Computed values

Q: What does PBE give for the (010) TiNbMo2 surface (Imm2, #44) (6.6 Å film) (remark: doubtful: it includes the strain energy of another functional's geometry)?
A: The specific surface energy is 2.46 J/m².

Q: What does PBEsol give for the (110) InBi surface (F-43m, #216) (9.5 Å film)?
A: The theoretical bandgap energy is 0.20 eV.

Task: estimate the r2SCAN+D3(BJ) result for AlCu (C2/m, #12).
Answer: theoretical bandgap energy 0.00 eV
Measurements on AlCu (body-centered orthorhombic) find a band gap of 0 eV (metallic, no gap).

Q: What does PBEsol give for the (0001) surface of geikielite (MgTiO3) (R-3, #148) (4.6 Å film)?
A: The electron affinity χ is 1.50 eV.